Computed values

3C-SiC, Cl substituting for C, charge state +1, free-carrier scattering neglected by HSE06 (partly with r²SCAN force constants) + T-matrix and Boltzmann transport (remark: the same calculation in r2SCAN missed its lab check on dopants that give free carriers; the defect's scattering is probably a little low; may not be converged in the phonon mesh; from a small supercell, whose images affect the defect strongly) => threshold defect concentration (lowering the lattice thermal conductivity at 300 K by 10%) 3.2e+18 cm⁻³, threshold defect concentration (lowering the lattice thermal conductivity at 300 K by 50%) 7.1e+19 cm⁻³